Simulation summary

## C3Si [P-4m2], -2% biaxial strain in the (001) plane
rSCAN results
calculated lowest direct bandgap: 2.298 eV

## LiSrGaP2 [I-4m2, #119], +2% uniaxial strain along [110]
HSE06@PBE results
calculated lowest direct bandgap: 1.521 eV